First-principles data

Formula & Symmetry & Case & Theory & Remark & Result \\
\hline
α-quartz GeO$_2$ & - & point defect Ti$_{\mathrm{Ge}}$, charge +1, spin 1/2, about C1 symmetry, nucleus: Ge with 4 O at 1.73 to 1.76 Å, 4.22 Å from the atom with the most spin & r2SCAN on HSE06 geometries & a lower, rearranged state exists & e²qQ/h of ⁷³Ge -17.6 MHz; spin-up minus spin-down electron count in the atom's Voronoi cell -0.001 electrons \\
cubic Y$_2$O$_3$ & #206 & Ge$_{\mathrm{Y}}$–Si$_{\mathrm{Y}}$ pair, charge +1, spin 1/2, on the Y site with 6 O at a mean 2.28 Å and the Y site with 6 O at a mean 2.28 Å, about C1 symmetry, nucleus: Ge with 3 O at 1.82 to 1.89 Å, part of the defect and with the most spin & DD-PBE0 on HSE06 geometries & this charge is never the stable one; the sign means little, as η is near 1 & e²qQ/h of ⁷³Ge 21.5 MHz \\